Simulation summary

clean TiN(100), reaction Hf(NMe2)4 → C8H23HfN4* + H* (by C-H scission, on the surface's metal atoms; Hf(NMe2)4 = tetrakis(dimethylamido)hafnium) at a full inhibitor layer of bis(dimethylamino)dimethylsilane (bound by SiMe2(NMe2)2 → SiC4H12N* + C2H6N*; 1.1 per nm²), less one molecule per cell,, cell footprint 1.78 nm², gas pressure set to 10 Pa / transition-state theory on rev-vdW-DF2//r²SCAN+rVV10 (remark: not checked against measurements; no path to this product was searched; with estimated vibrations) / log10 of the reverse rate constant in s⁻¹ (250 °C): -2.1
clean tungsten (110) surface, reaction Hf(NEtMe)4 → C12H31HfN4* + H* (by C-H scission; Hf(NEtMe)4 = tetrakis(ethylmethylamido)hafnium) at a full inhibitor layer of acetylacetone (enol) (bound by Hacac → C5H7O2* + ½ H2; 2.7 per nm²), cell footprint 1.48 nm², gas pressure set to 10 Pa / transition-state theory on rev-vdW-DF2//r²SCAN+rVV10 (remark: not checked against measurements; a product has no bond to the surface, and might desorb; with estimated vibrations) / log10 of the reverse rate constant in s⁻¹ (250 °C): -0.2
amorphous Al2O3 with 7.2 OH per nm², reaction [C8H17S]* + MoCl5 → Cl* + [C8H17S]MoCl4 at a full inhibitor layer of 1-octanethiol (bound by OctSH + OH* → C8H17S* + H2O; 4.5 per nm²), 1.11 nm² cell, gas at 10 Pa / transition-state theory on HSE06-D3(BJ)//r²SCAN+rVV10 (remark: not checked against measurements; from a constrained structure, not a true saddle; one patch of a glass that a learned potential made; the slab has a lower form; the top may be a constrained point on the way into the layer; with estimated vibrations) / log10 of the reverse rate constant in s⁻¹ (400 °C): 4.4 / log10 of the reaction probability per collision (400 °C): -5.6
clean ruthenium (0001) surface, reaction C4H7O2* → C4H7O* + O* at a full inhibitor layer of butanoic acid (bound by nPrCOOH → C4H7O2* + ½ H2; 6.3 per nm²), supercell area of 1.57 nm² / transition-state theory on optB88-vdW//r²SCAN+rVV10 (remark: r2SCAN+rVV10 missed its lab check on layers' densities and losses; the products may lie far above their lowest places) / log10 of the reverse rate constant in s⁻¹ (250 °C): 10.0
amorphous HfO2 surface with an OH density of 6.7 nm⁻², reaction HfCl4 → HfCl3* + Cl* at a full inhibitor layer of butylamine (bound by BuNH2 + OH* → C4H10N* + H2O; 4.2 per nm²), cell footprint 1.19 nm², gas pressure set to 10 Pa / transition-state theory on r²SCAN+rVV10 (remark: not checked against measurements; from a constrained structure, not a true saddle; one patch of a glass that a learned potential made; other bonds change too; with estimated vibrations) / log10 of the reverse rate constant in s⁻¹ (250 °C): 7.3 / log10 of the forward rate per site in s⁻¹, ignoring the reverse reaction (250 °C): 4.1